- isolated neutral Al–K atom pair, lowest-energy state found, separate α and β spatial orbitals: scalar-relativistic r2SCAN expectation value of S² (1.5 Å apart) 2.05, expectation value of S² (1.6 Å apart) 2.05, expectation value of S² (1.8 Å apart) 2.05, expectation value of S² (2 Å apart) 2.05, expectation value of S² (2.2 Å apart) 2.04, expectation value of S² (2.4 Å apart) 2.03